First-principles data

We ran r2SCAN+rVV10 on MgLaGeBr (R-3m, #166) and found that its energy offset between the first and second valence bands is 0.00 eV.
We ran r2SCAN on Sr2MgSi2O7 (P21/c) and found that its energy offset between the first and second valence bands is 0.01 eV.
When La2H3P3O9 (Pnma, #62) is calculated with r2SCAN, the energy offset between the first and second valence bands is 0.00 eV.
We ran r2SCAN on Na4P4O8N4H4·2H2O (C2/c) and found that its energy offset between the first and second valence bands is 0.00 eV.
We ran r2SCAN on NbBO4 (I-4) and found that its energy offset between the first and second valence bands is 0.00 eV.
We ran r2SCAN on PbLiBrF2 (Cmcm, #63) and found that its energy offset between the first and second valence bands is 0.00 eV.
We ran r2SCAN+rVV10 on TeSe2 (P1, #1) and found that its energy offset between the first and second valence bands is 0.02 eV.
We ran r2SCAN+rVV10 on the rubidium palladium bromide Rb2PdBr4 (P4/mmm, #123) and found that its energy offset between the first and second valence bands is 0.00 eV.
When LaSrON (Pbcm, #57) is calculated with r2SCAN, the energy offset between the first and second valence bands is 0.14 eV.
We ran r2SCAN on the zirconium cobalt iridium arsenide Zr2CoIrAs2 (Pm, #6) and found that its energy offset between the first and second valence bands is 0.00 eV.
When AlBiTeCl4 (I-4, #82) is calculated with r2SCAN+rVV10, the energy offset between the first and second valence bands is 0.00 eV.
When HgGe2I4 (R-3m, #166) is calculated with r2SCAN+rVV10, the energy offset between the first and second valence bands is 0.18 eV.
We ran r2SCAN+rVV10 on the potassium sodium gallium antimonide K6Na3GaSb4 (P6_3/mmc, #194) and found that its energy offset between the first and second valence bands is 0.00 eV.
We ran r2SCAN+rVV10 on C18H15NO6 (P-1, #2) and found that its energy offset between the first and second valence bands is 0.01 eV.
When Ba2PdAs2O8 (C2/m, #12) is calculated with r2SCAN, the energy offset between the first and second valence bands is 0.17 eV.
We ran r2SCAN on Zr3O3N2 (Cm) and found that its energy offset between the first and second valence bands is 0.21 eV.